Calculated properties

SbAs9Cl26 [P1, no. 1] | derived from the Bethe-Salpeter equation (on r²SCAN's bands) and from G0W0 with the Bethe-Salpeter equation (from r²SCAN) | relative singlet–triplet splitting (E_S − E_T)/E_S: 60 %
GeTe2Se2S6O18F6 [P-1, no. 2] | derived from the Bethe-Salpeter equation (on r²SCAN's bands) and from G0W0 with the Bethe-Salpeter equation (from r²SCAN) | relative singlet–triplet splitting (E_S − E_T)/E_S: 69 %